Simulation summary

orthorhombic Y3Cu4Ge4 (Immm, orthorhombic) was studied in r²SCAN, where its E_f equals -0.69 eV/atom.

double perovskite Ba2NiMoO6 was studied in r²SCAN, where its incompressibility equals 144 GPa.

Within r²SCAN, cubic PdGa2 (Fm-3m, cubic) is found to have a computed E_gap of 0.00 eV.

Within r²SCAN, tetragonal Li6Si2O7 (P-421m, tetragonal) is found to have an incompressibility of 88 GPa.

monoclinic TiV3O9 (C2/m, monoclinic) was studied in r2SCAN+U, where its incompressibility equals 133 GPa.

orthorhombic CaBiVO5 (Pbca, orthorhombic) was studied in r2SCAN+U, where its net magnetic moment μ equals 0.00 μ_B/atom.

Within r²SCAN, Ba2Ta2O7 (Cmcm) is found to have an E_f of -3.29 eV/atom.

Within r²SCAN, a (011)-oriented orthorhombic YReFe11 surface (Imm2, orthorhombic) is found to have a surface energy of 2.13 J/m².

Sb2O3 (Fd-3m) was studied in HSE, where its computed E_gap equals 4.34 eV. In experiments on Sb2O3 (Fd-3m), the band gap is 4.2 eV (senarmontite).

a (110)-oriented face-centered cubic Au surface was studied in r²SCAN, where its surface energy equals 1.00 J/m². When Au (Fm-3m) is measured, the mean surface energy is 1.41 J/m² (near melting point).

wolframite-type ScNbO4 (P2/c, monoclinic) was studied in r²SCAN, where its E_f equals -3.36 eV/atom.

Within r²SCAN, rhombohedral Ni3AlO6 (R3, rhombohedral) is found to have a density ρ of 5.61 g/cm³, an atomization energy per atom of 5.05 eV/atom and a density of states at the Fermi level of 0.39 per eV per atom.